When Ag2MnCl6 in R-3 is calculated with r²SCAN+U+rVV10, the field gradient Vzz (Cl) is 17.1 ×10²¹ V/m², the field gradient's asymmetry (Cl) is 0.40, the quadrupole coupling size (Cl) is 33.9 MHz and the highest NQR line (Cl) is 17.4 MHz.
When Ba3LaBiS6 in R-3c, rhombohedral is calculated with r²SCAN+rVV10, the field gradient Vzz (S) is 4.48 ×10²¹ V/m², the field gradient's asymmetry (S) is 0.24, the quadrupole coupling size (S) is 7.52 MHz and the highest NQR line (S) is 3.79 MHz.
We ran DFT (r2SCAN) on Pr2(C2O4)(HPO3)2·4H2O in P-1, triclinic and found that its field gradient Vzz (C) is 3.83 ×10²¹ V/m², its field gradient's asymmetry (C) is 0.27, its field gradient Vzz (P) is 2.32 ×10²¹ V/m² and its field gradient's asymmetry (P) is 0.69.
When orthorhombic perovskite CaCoO3 is calculated with r²SCAN+U, the field gradient Vzz (Ca) is -2.31 ×10²¹ V/m², the field gradient's asymmetry (Ca) is 0.09, the quadrupole coupling size (Ca) is 2.28 MHz, the highest NQR line (Ca) is 0.487 MHz, the field gradient Vzz (Co) is 9.48 ×10²¹ V/m² and the field gradient's asymmetry (Co) is 0.14.
We ran r²SCAN+rVV10 on Cs2TlTa6Cl18 in R-3, rhombohedral and found that its field gradient Vzz (Ta) is -31.3 ×10²¹ V/m², its field gradient's asymmetry (Ta) is 0.01, its quadrupole coupling size (Ta) is 2398 MHz and its highest NQR line (Ta) is 514 MHz.
We ran DFT (r2SCAN) on HfRhAl2 in Cmcm and found that its field gradient Vzz (Al) is 1.67 ×10²¹ V/m², its field gradient's asymmetry (Al) is 0.12, its quadrupole coupling size (Al) is 5.91 MHz and its highest NQR line (Al) is 1.77 MHz.
We ran r²SCAN+rVV10 on Ca2MnTe3 in Cmcm, orthorhombic and found that its field gradient Vzz (Mn) is 2.13 ×10²¹ V/m², its field gradient's asymmetry (Mn) is 0.45, its quadrupole coupling size (Mn) is 17.0 MHz and its highest NQR line (Mn) is 4.92 MHz.
When CrV2(PO4)3 in C2/c, monoclinic is calculated with r²SCAN+U, the field gradient Vzz (Cr) is -1.72 ×10²¹ V/m², the field gradient's asymmetry (Cr) is 0.62, the quadrupole coupling size (Cr) is 6.25 MHz, the highest NQR line (Cr) is 3.32 MHz, the field gradient Vzz (V) is 6.99 ×10²¹ V/m² and the field gradient's asymmetry (V) is 0.97.